| compound | system | functional | remark | net p spin on the atom (in its PAW sphere) [electrons] |
|---|---|---|---|---|
| ferroelectric orthorhombic hafnium(IV) oxide | F–F complex (F(O)–F(O)), charge +1, spin 1/2, on the O site with 3 Hf at a mean 2.10 Å and the O site with 3 Hf at a mean 2.10 Å, about C1 symmetry, nucleus: O with 4 Hf at 2.12 to 2.22 Å, 2.12 Å from the atom with the most spin | HSE06 hybrid DFT | this charge is never the stable one; the electron may be partly the host's own | 0.027 |